First-principles data

* sodalite-type Al3BrGe3Li4O12: r²SCAN (remark: signs depend on the cell's orientation) piezoelectric stress coefficient (e14) 0.19 C/m²
* Ba3Fe2TeO9 [P63mc]: r2SCAN+U and HSE06 (remark: signs depend on the cell's orientation) piezoelectric stress coefficient (e15) -0.46 C/m², piezoelectric stress coefficient (e31) -0.35 C/m², piezoelectric stress coefficient (e33) -0.45 C/m²
* In2SeTe3Zn [P1]: r2SCAN+rVV10 and r2SCAN (remark: signs depend on the cell's orientation) piezoelectric stress coefficient (e11) -0.02 C/m², piezoelectric stress coefficient (e12) 0.00 C/m², piezoelectric stress coefficient (e13) -0.01 C/m², piezoelectric stress coefficient (e14) -0.12 C/m², piezoelectric stress coefficient (e15) -0.02 C/m², piezoelectric stress coefficient (e16) -0.01 C/m²
* La3Ge6N11 [P4bm]: r²SCAN (remark: signs depend on the cell's orientation) piezoelectric stress coefficient (e15) -0.61 C/m², piezoelectric stress coefficient (e31) -0.44 C/m², piezoelectric stress coefficient (e33) -1.30 C/m²
* CdGa4P4S [R3m]: r²SCAN (remark: signs depend on the cell's orientation) piezoelectric stress coefficient (e15) -0.02 C/m², piezoelectric stress coefficient (e22) 0.04 C/m², piezoelectric stress coefficient (e31) 0.00 C/m², piezoelectric stress coefficient (e33) 0.00 C/m²
* weberite-type Ho3O7Ta: r²SCAN (remark: signs depend on the cell's orientation) piezoelectric stress coefficient (e14) -0.13 C/m², piezoelectric stress coefficient (e25) 0.04 C/m², piezoelectric stress coefficient (e36) -0.29 C/m²
* Ga2SSe3Zn [P1]: r²SCAN (remark: signs depend on the cell's orientation) piezoelectric stress coefficient (e21) -0.01 C/m², piezoelectric stress coefficient (e22) 0.02 C/m², piezoelectric stress coefficient (e23) 0.01 C/m², piezoelectric stress coefficient (e24) 0.00 C/m², piezoelectric stress coefficient (e25) -0.06 C/m², piezoelectric stress coefficient (e26) -0.01 C/m²
* Se5Te [C2]: r2SCAN+rVV10 and r2SCAN (remark: signs depend on the cell's orientation) piezoelectric stress coefficient (e14) -0.01 C/m², piezoelectric stress coefficient (e16) 0.50 C/m², piezoelectric stress coefficient (e21) 0.48 C/m², piezoelectric stress coefficient (e22) -0.99 C/m², piezoelectric stress coefficient (e23) -0.17 C/m², piezoelectric stress coefficient (e25) 0.17 C/m²
* ordered Hg0.5Cd0.5Te [Cm]: r2SCAN+rVV10 and r2SCAN (remark: signs depend on the cell's orientation) piezoelectric stress coefficient (e11) 0.01 C/m², piezoelectric stress coefficient (e12) -0.12 C/m², piezoelectric stress coefficient (e13) -0.03 C/m², piezoelectric stress coefficient (e15) 0.09 C/m², piezoelectric stress coefficient (e24) -0.03 C/m², piezoelectric stress coefficient (e26) -0.08 C/m²
* CaFe4O16P4 [P1]: r2SCAN+U and HSE06 (remark: signs depend on the cell's orientation) piezoelectric stress coefficient (e21) -0.02 C/m², piezoelectric stress coefficient (e22) -0.07 C/m², piezoelectric stress coefficient (e23) -0.04 C/m², piezoelectric stress coefficient (e24) -0.01 C/m², piezoelectric stress coefficient (e25) 0.02 C/m², piezoelectric stress coefficient (e26) -0.09 C/m²
* SmBS3 [Pna21]: r²SCAN (remark: signs depend on the cell's orientation) piezoelectric stress coefficient (e15) -0.34 C/m², piezoelectric stress coefficient (e24) -0.08 C/m², piezoelectric stress coefficient (e31) -0.18 C/m², piezoelectric stress coefficient (e32) -0.18 C/m², piezoelectric stress coefficient (e33) -0.02 C/m²
* F7SiY [P21]: r²SCAN (remark: signs depend on the cell's orientation) piezoelectric stress coefficient (e34) 0.01 C/m², piezoelectric stress coefficient (e36) -0.01 C/m²